First-principles data

Calculations on C10H11BrO (space group P2_1) with r²SCAN+rVV10 yield an elastic constant C44 of 9.9 GPa, an elastic constant C55 of 7.7 GPa, an elastic constant C66 of 5.2 GPa, an elastic constant C15 of 3.3 GPa, an elastic constant C25 of -1.8 GPa and an elastic constant C35 of 0.6 GPa.
With DFT (r2SCAN), we obtain for BiHfIrO6 (space group P-31c) a shortest Ir–O bond length of 1.97 angstrom, a shortest Hf–O bond length of 2.08 angstrom and a shortest Bi–O bond length of 2.36 angstrom.
With DFT (r2SCAN), we obtain for SrPdPtGa5 (space group Imm2) a mean atomic volume of 19 Å^3/atom.
Calculations on Sr2Pd3AuGa4 (space group P-4m2) with DFT (r2SCAN) yield an elastic constant C11 of 122 GPa, an elastic constant C12 of 49.6 GPa, an elastic constant C13 of 79.9 GPa, an elastic constant C33 of 105 GPa, an elastic constant C44 of 29.0 GPa and an elastic constant C66 of 9.2 GPa.
With DFT (r2SCAN), we obtain for Ca3Rh2Cu (space group P4/mmm) a Rh 4d orbital occupancy per atom of 9.0, a DOS-weighted average of E − EF over occupied Rh 4d states of -1.50 eV, a Cu 3d orbital occupancy per atom of 9.9 and a DOS-weighted average of E − EF over occupied Cu 3d states of -2.70 eV.
Calculations on Mg2Rh4AlGe (space group P4/mmm) with DFT (r2SCAN) yield a CIELAB lightness L* of 77, an a* (CIELAB colour) of 0.00, a b* (CIELAB color) of 2 and a CIELAB chroma C* of 2.
Calculations on WCrCo2 (space group P4/mmm) with DFT (r2SCAN) yield a mean atomic volume of 12 Å^3/atom.
With r²SCAN+rVV10, we obtain for Nb3Se4S2 (space group P3m1) a net magnetization of 0.3 μ_B/atom.
With r²SCAN+U, we obtain for CsNiAsF6 (space group C2) an unsigned quadrupole coupling constant (QCC) of Ni of 33.1 MHz, a highest Ni NQR frequency of 16.6 MHz, a Vzz at the As nucleus of -14.8 ×10²¹ V/m², a η of the EFG at As of 0.24, an unsigned quadrupole coupling constant (QCC) of As of 111 MHz and a highest As NQR frequency of 56.1 MHz.
Calculations on CsRbK2OCl2 (space group I4mm) with r²SCAN+rVV10 yield a Vzz at the Cs nucleus of -14.4 ×10²¹ V/m², a η of the EFG at Cs of 0.00, an unsigned quadrupole coupling constant (QCC) of Cs of 1.19 MHz, a highest Cs NQR frequency of 0.255 MHz, a Vzz at the Rb nucleus of -9.87 ×10²¹ V/m² and a η of the EFG at Rb of 0.00.
Calculations on Cs3PtH5 (space group P4/mbm) with hybrid DFT (HSE06) yield a calculated minimum direct band gap of 3.65 eV, a calculated band gap in the presence of spin-orbit coupling of 3.03 eV and a calculated lowest direct bandgap including spin-orbit interaction of 3.61 eV.
With DFT (r2SCAN), we obtain for KBe2H5 (space group C2) a formation energy per atom of -0.2 eV per atom.
With DFT (r2SCAN), we obtain for Y4TeS3 (space group P6_3/mmc) an elastic constant C11 of 132 GPa, an elastic constant C12 of 60.5 GPa, an elastic constant C13 of 68.9 GPa, an elastic constant C33 of 135 GPa and an elastic constant C44 of 72.0 GPa.
With hybrid DFT (HSE06), we obtain for Cr2Mn4Ga3N3 (space group C2/c) a calculated band gap of 0.0 eV.
With r²SCAN shifted to the HSE06 gap, we obtain for LiBiPd2O4 (space group P4/nmm) an ordinary refractive index at 589 nm of 3.10 and a refractive index for 589 nm light polarised parallel to the c-axis of 2.81.
With r²SCAN+SOC, we obtain for CuScOSe (space group P4/nmm) a valence-band spin-splitting energy of 0.00 meV, a valence-band spin-splitting constant of 0.00 eV Å, a spin splitting of the conduction band of 0.00 meV and a SOC-induced spin-splitting parameter α (conduction band) of 0.00 eV Å.